formula	symmetry	method	result
Ca2PI	R-3m	r2SCAN+rVV10	W_ad on Ag(001) (r²SCAN+rVV10) 0.31 J m⁻²; γ_int with Ag(001) (r²SCAN+rVV10) 1.44 J m⁻²; ratio of work of adhesion to work of cohesion for the interface with Ag(001) (DFT, r2SCAN+rVV10) 0.12
Bi2GeTe4(0001) on As2Te3(001), coincidence cell 2	-	r2SCAN+rVV10	ideal work of separation 0.308 J m⁻²; shortest interatomic distance across the interface 3.32 Å; interface dipole (ID) -0.0834 eV